monoclinic Ta2ZnBrCl5 (space group No. 8) / LDA (remark: doubtful: it includes the strain energy of another functional's geometry) / E_mix (ref. Ta2ZnBr6 and Ta2ZnCl6, both C2/m): 1.805 meV atom⁻¹
Ta2ZnBr5Cl (space group Cm) / rev-vdW-DF2 / E_mix (ref. Ta2ZnBr6 and Ta2ZnCl6, both C2/m): 12.28 meV atom⁻¹